Al substituting for Ni at the (101) twin boundary in MnP-type NiSi, 0.99 solute atoms per nm² | r2SCAN (remark: a lower structure may exist) | shortest Al-Ni distance: 2.39 Å | shortest Al-Si distance: 2.52 Å | Bader charge of the Al solute: 1.92 e | expansion normal to the boundary, relative to the clean one: 0.05 Å
Σ7 (321) symmetric tilt boundary about [-111] in CsCl-type NiAl with aluminum in place of nickel, 3.26 solute atoms/nm² | r2SCAN (remark: the solute changed the boundary's structure) | shortest Al-Ni distance: 2.39 Å | shortest Al-Al distance: 2.55 Å | expansion normal to the boundary, relative to the clean one: 0.27 Å